Simulation summary

## an isolated pair of neutral Sr and I atoms, lowest electronic state found, head-on collision, by centre-of-mass energy
scalar-relativistic r2SCAN results
remark: not checked against measurements
distance of closest approach at 1 eV: 2.199 Å
distance of closest approach at 3 eV: 2.103 Å
distance of closest approach at 10 eV: 1.897 Å
distance of closest approach at 30 eV: 1.618 Å
distance of closest approach at 100 eV: 1.263 Å
distance of closest approach at 300 eV: 0.964 Å